When the band of the N-H stretch of weakly hydrogen-bonded NH bonded to two Si (one mode per cell) at the reacting site after the step N-H* + SiCl4 → N-SiCl3* + HCl on β-Si3N4(0001) functionalized with NH2 at 6.0/nm² and NH at 6.0/nm² (1.5 nm² per periodic cell) is calculated with DFT-PBEsol (remark: such values missed their lab check in r2SCAN+rVV10; the product may have lower forms), the harmonic wavenumber is 3329 cm-1.
When the band of the torsion of OH bonded to Hf (mixed with the motion of the slab's own bonds; one mode per cell) at the reacting site after the step O-Hf(C5H5)2Cl* + H2O → O-Hf(C5H5)2(OH)* + HCl (earlier: HfCp2Cl2 binds at O-H and loses Cl as HCl) on α-cristobalite SiO2(101) with 4.9 single silanols per nm² (1.6 nm² cell) is calculated with r2SCAN+rVV10 (remark: such values missed their lab check in r2SCAN+rVV10; the product may have lower forms; less sure, as it couples to atoms that were held), the harmonic wavenumber is 576 cm-1 and the harmonic wavenumber with D in place of H is 429 cm-1.
We ran r2SCAN+rVV10 on the band of the O-H stretch of weakly hydrogen-bonded OH bonded to two Al (the higher in wavenumber of 2 such; one mode per cell) at the reacting site after the step O-SiMe3* + Al2Me6 → O-Al2Me5* + SiMe4 (earlier: SiMe3(NMe2) binds at O-H and loses NMe2 as HNMe2) on OH-terminated α-Al2O3(0001) with 15.3 bridging OH nm⁻² (1.4 nm² per periodic cell) (remark: such values missed their lab check in r2SCAN+rVV10; the product may have lower forms) and found that its harmonic wavenumber is 3861 cm-1 and its harmonic wavenumber with D in place of H is 2810 cm-1.
When a N–La defect pair (N(O)–La(Hf)) in orthorhombic hafnium oxide (Pca21, No. 29) (charge +1, at a 3-fold site of O, C1 symmetry, local vibrational mode: the only one, mainly a stretch of O-N) is calculated with RPBE at r2SCAN's lattice (remark: its lab check passed, but had no case like this), the harmonic wavenumber is 984 cm-1.
We ran r2SCAN+rVV10 on the band of the bend of CH bonded to two C and Hf (mixed with the C-C stretch of CH bonded to two C and Hf; the 3rd highest in wavenumber of 6 such; 6 modes per cell) at the reacting site after the step Si-H* + Hf(MeCp)2Me(OMe) → Si-Hf(MeCp)2(OMe)* + CH4 on H–Si(100)(2×1) with one Si–H bond per dimer atom (1.2 nm² per periodic cell) (remark: the product may have lower forms) and found that its harmonic wavenumber (intensity-weighted mean) is 1066 cm-1 and its harmonic wavenumber with D in place of H is 844 cm-1.
We ran HSE06 at r2SCAN's lattice on S on C's site next to interstitial C in 4H-SiC (P63mc) (4H polytype, charge +1, C1 symmetry, local vibrational mode: the highest of 2 found about its light atoms, mainly a stretch of C-C) and found that its harmonic wavenumber is 1419 cm-1.
When the band of the skeletal bend at Si bonded to four O (mixed with the skeletal bend at O bonded to C and Si; rock of CH3 bonded to C; the higher in wavenumber of 2 such; one mode per cell) at the reacting site after the step O-H* + Si(OEt)4 → O-Si(OEt)3* + EtOH on amorphous InGaZnO4 surface model (OH coverage = 6.9 nm⁻²) (1.2 nm² per periodic cell) is calculated with r2SCAN+rVV10 (remark: such values missed their lab check in r2SCAN+rVV10; one small patch, and a learned potential made the glass; the product may have lower forms), the harmonic wavenumber is 493 cm-1 and the harmonic wavenumber with D in place of H is 456 cm-1.
When the band of the antisymmetric stretch of H bonded to B and Ru (the higher in wavenumber of 2 such; one mode per cell) at the reacting site after the step BH3 → BH2* + H* on clean Ru(0001) (1.0 nm² per periodic cell) is calculated with DFT-PBEsol (remark: such values missed their lab check in r2SCAN+rVV10; the product may have lower forms), the harmonic wavenumber is 1154 cm-1.